Simulation summary

When C₂H₅ on Rh(211) is calculated with optB88-vdW//rev-vdW-DF2 (remark: the same calculation in rev-vdW-DF2 missed its lab check), the formation energy referenced to gas-phase CH₄ and H₂ is 0.60 eV.
We ran r2SCAN on Pca2₁ ZrO₂ with 9.38% Pb on cation sites, compensated by vacancies on 4.69% of O sites (fully relaxed, one Zr₂₉Pb₃O₆₁ SQS, lowest unconstrained polarization switching pathway found for 32 f.u.) (remark: not checked against measurements) and found that its energy barrier to polarisation reversal, ΔE_b is 45.5 meV per formula unit.
When B2* → 2 B* on the Si-terminated (10-12) surface of NbSi₂ is calculated with harmonic transition-state theory on optB88-vdW//rev-vdW-DF2 (remark: the same calculation in rev-vdW-DF2 missed its lab check on barriers; the surface itself rearranges; a lower path, on which other bonds change too, may exist), the 200 °C forward rate constant, log10(k/s⁻¹) is 3.5, the 300 °C forward rate constant, log10(k/s⁻¹) is 5.2, the 400 °C forward rate constant, log10(k/s⁻¹) is 6.4 and the common logarithm of the rate constant of the back reaction in s⁻¹ per site, at 300 °C and unit coverages is -1.0.
When an O atom (bonded to 2 In, 1 Ga and 1 Zn; 3.84 Å from the defect) at an O vacancy holding two H (charge 0; as two H on metals; the missing O was bonded to 3 In and 1 Ga; nearest metals In at 2.2 Å, In at 2.2 Å, In at 2.2 Å, Ga at 2.3 Å and In at 3.1 Å) in amorphous In-Ga-Zn oxide (In:Ga:Zn = 4:1:1) is calculated with r2SCAN (remark: such values missed their lab check; a learned potential made the glass), the ¹⁷O NMR quadrupolar coupling parameter C_Q is -2.01 MHz and the quadrupole asymmetry parameter η is 0.56.